First-principles data

formula & space group & case & theory & result \\
\hline
LaSc$_{6}$GaN$_{8}$ (lanthanum scandium gallium nitride) & C2/m, #12 & - & r²SCAN & density 5.003 g cm⁻³; mean nearest-neighbour (NN) spacing 2.161 Å; unit-cell parameter a 10.35 Å; unit-cell parameter b 4.671 Å; cell parameter along the c axis 8.998 Å; lattice angle β of the conventional cell 115.7 deg \\
Mg$_{2}$PbSnSe$_{4}$ (magnesium lead tin selenide) & P2/m, #10 & - & HSE06 & atomic volume 24.4 Å³ per atom \\
La-Mg-Lu compound La$_{3}$Mg$_{4}$Lu & P4/mmm, #123 & +1.5% equibiaxial strain in (001) & MACE-MPA-0 (machine-learned potential) & E$_{strained}$ − E$_{unstrained}$ 1.954 meV per atom; ⟨σ$_{∥}$⟩ (tension positive) 0.718 GPa \\
Fe$_{3}$NiSi$_{4}$ (iron nickel silicide) & R3, #146 & - & PBEsol & atomic volume 10.8 Å³ per atom \\